| formula | symmetry | method | remark | result |
|---|---|---|---|---|
| Fm-3m Au(100) deposited on Pnma SrSnO3(010) | - | r2SCAN+rVV10 | - | shortest distance across 2.33 Å; interface dipole 0.307 eV |
| Fm-3m SrO(100) on R-3m MgCN2(11-20), coincidence cell 3 | - | r2SCAN+rVV10 with HSE06 band edges | - | valence offset (film less substrate) 0.100 eV; conduction offset (film less substrate) -0.151 eV |
| C-terminated ζ-Fe2N-structured W2C(110)/RuAl(110) interface | - | r2SCAN+rVV10 | - | work of separation 3.80 J/m²; work of adhesion (at most twice the metal's surface energy) 3.80 J/m²; contact angle 66.1 degrees; spacing 1.79 Å |
| P63mc GaN(11-20) on R-3 ZnSnF6(01-12) | - | r2SCAN+rVV10 with HSE06 band edges | - | valence offset (film less substrate) 2.53 eV; conduction offset (film less substrate) -0.594 eV |
| Pnma Ni3B(010) deposited on P4/mmm Ba2Nb5O9(001) | - | r2SCAN+rVV10 | - | work of separation 2.25 J/m²; shortest distance across 1.88 Å; contact potential 1.23 eV |
| Al5Zn4Mg6Na5S20 | Cm | DFT (r2SCAN) | - | density 2.69 g/cm³; energy above competing phases 106 meV/atom; cohesive energy 3.77 eV/atom |
| Rh on amorphous ZrO2 | - | DFT (r2SCAN) | a learned potential made the glass | work function of the parted electrode 4.78 eV; unrelaxed work of separation 1.79 J/m² |
| Fm-3m Ca(110) on P42/mnm MoO2(101) | - | r2SCAN+rVV10 | - | work of separation 3.57 J/m²; shortest distance across 2.09 Å |
| 1L-SiH/1L-ZrSSe | - | r2SCAN+rVV10 with HSE06 band edges | unreliable, as it has next to no gap | electron barrier from the lower sheet into the upper 2.30 eV |
| 1L-MoSe2 contacted by Cd(10-10) | - | r2SCAN+rVV10 | - | change of vacuum level on adding the sheet 0.205 eV |
| CsCl-type CoHf | - | DFT (r2SCAN) | - | bulk modulus 151 GPa |
| CaHfO3 | R-3 | DFT (r2SCAN) | - | computed band gap 5.66 eV |
| Immm CsS(011) deposited on P63/mmc YCuO2(10-10) | - | r2SCAN+rVV10 | - | work of separation 0.234 J/m²; shortest distance across 3.08 Å; interface dipole -0.634 eV |
| Pnma GdAlO3(100) on P42/mnm GeO2(100) | - | r2SCAN+rVV10 with HSE06 band edges | 4f levels left out | valence offset (film less substrate) 0.187 eV; conduction offset (film less substrate) 3.27 eV |
| Fm-3m KF(100) on Cmc21 Rb2S3(110), fit 2 | - | r2SCAN+rVV10 | - | work of separation 0.186 J/m²; shortest distance across 2.76 Å; interface dipole -0.105 eV |
| F-43m YNiSb(110) deposited on F-43m YPtSb(110) | - | r2SCAN+rVV10 | - | work of separation 2.95 J/m²; shortest distance across 2.70 Å; interface dipole -0.281 eV |
| Fm-3m TiC(100) on Fm-3m NaBr(100) | - | r2SCAN+rVV10 | this method failed a lab check: work of separation | work of separation 0.322 J/m² |
| Fm-3m Pt(100) deposited on Fm-3m NaI(100) | - | r2SCAN+rVV10 | - | shortest distance across 2.68 Å; interface dipole 2.37 eV |
| P6222 TaGe2(10-10) deposited on Fm-3m CaO(100) | - | r2SCAN+rVV10 | - | shortest distance across 2.01 Å; interface dipole 2.48 eV |
| TiV2C | P4/nmm | DFT (r2SCAN) | - | shear modulus 87 GPa; Young's modulus 226 GPa |
| orthorhombic perovskite-structured LaScO3(100)/Sc(0001) interface | - | r2SCAN+rVV10 | this method failed a lab check: a work of adhesion's change between two substrates | work of separation 2.07 J/m²; work of adhesion (at most twice the metal's surface energy) 2.07 J/m²; contact angle 67.7 degrees |
| Fm-3m CaF2(110) on P-43m Cu3NbS4(110) | - | r2SCAN+rVV10 with HSE06 band edges | - | valence offset (film less substrate) -4.27 eV; conduction offset (film less substrate) 2.64 eV |
| P-3m1 La2O3(0001) on P21/m PbTi3O7(001) | - | r2SCAN+rVV10 with HSE06 band edges | - | valence offset (film less substrate) -0.457 eV; conduction offset (film less substrate) 1.53 eV |
| P6/mmm LaCu2(10-11) on Fm-3m NaCl(100) | - | r2SCAN+rVV10 | this method failed a lab check: work of separation | work of separation 0.401 J/m² |
| CdSe(0001) with a Na overlayer | - | DFT (r2SCAN) | - | interface energy -2.69 J/m² |
| Im-3m V(100) deposited on P63mc AlN(10-10) | - | r2SCAN+rVV10 | - | shortest distance across 2.04 Å; interface dipole 0.824 eV |
| P3221 SiO2(10-10) on Pcca BiGaO3(010) | - | r2SCAN+rVV10 with HSE06 band edges | - | valence offset (film less substrate) -1.64 eV; conduction offset (film less substrate) 3.29 eV |
| Be2RuNi2Th | Cmmm | DFT (r2SCAN) | the crystal is unstable | energy given off on taking up solid Mg 0.22 eV per Mg atom |
| P-3m1 MgCl2(0001) on P63/mmc LaSeF(10-12), coincidence cell 2 | - | r2SCAN+rVV10 with HSE06 band edges | - | valence offset (film less substrate) -4.11 eV; conduction offset (film less substrate) 0.447 eV |
| 1L-MoTeS/1L-PdSe2 | - | r2SCAN+rVV10 with HSE06 band edges | this method failed a lab check: barrier for holes | hole barrier from the lower sheet into the upper 0.200 eV |
| 1L-ZrS2/1L-MoS2 | - | r2SCAN+rVV10 with HSE06 band edges | this method failed a lab check: barrier for holes | hole barrier from the lower sheet into the upper 0.732 eV |
| Fm-3m Cu(111) deposited on Fm-3m CdF2(111) | - | r2SCAN+rVV10 | - | shortest distance across 2.25 Å; interface dipole 0.0221 eV |